DFT results

wurtz-kesterite CoLi2S4Sn by r2SCAN0 → calculated largest eigenvalue gap in the neighborhood of the Fermi level 4.105 eV, calculated highest occupied to lowest unoccupied eigenvalue gap 4.105 eV, largest on-site spin moment 2.651 μ_B; vs expt.: band gap 2.42 eV (monoclinic)
rhodium silicide Rh3Si (space group No. 140), (101) slab, film thickness 6.5 Å by HSE06 → WF 4.92 eV
Sc3RuGa2Al3 (space group P-62m), (10-10) surface, 22.9 Å film by HSE06 → N(E) within ~0.2 eV of EF 0.437 states/eV per atom
Pd8In2Bi (space group Cmmm), Cd substituting for In, 1 in 6 by BEEF-vdW → N(E) within ~0.4 eV of EF 0.475 states/eV per atom
intermetallic La5PtZn4 (space group No. 123) by r2SCAN+SOC → N(E) within ~0.2 eV of EF 0.916 states/eV per atom
NbVMn2 (space group P4/mmm) by LDA (remark: doubtful: it includes the strain energy of another functional's geometry) → E_form -0.17 eV atom⁻¹
intermetallic Ru3Co2RhAl6 (space group No. 65) by PET-OMat-S (machine-learned potential) → vt (polycrystal) 3.730 km/s, θD^el 525.8 K
Y3Rh3In2 (space group P63/mcm), neutral Y vacancy, 32-atom cell by HSE06 → N(E) within ~0.4 eV of EF 0.490 states/eV per atom
intermetallic Fe2Pt, (001) slab, thickness ~11 Å, Ni replacing the outermost Fe atoms by HSE06 → total magnetic moment per atom 1.89 μB/atom
AsLa8S3Se4 (space group No. 166), neutral vacant La site (next to 1 As, 2 S and 3 Se), 32 atoms per supercell by v2-sregTM → N(E) within ~0.4 eV of EF 0.476 states/eV per atom
Zn4SSe3 (space group P3m1), neutral Cu interstitial, 32-atom cell by r2SCAN+D3(BJ)-ATM (remark: doubtful: the moment doesn't fit the electron count, so bands are partly filled on this k-mesh) → total spin magnetic moment of the cell 0.667 μ_B, largest on-site spin moment 0.128 μ_B
Ag3Cu (space group R-3m), (11-20) surface, 7.0 Å film by r2SCAN+D3(BJ)-ATM → calculated energy gap 0.00 eV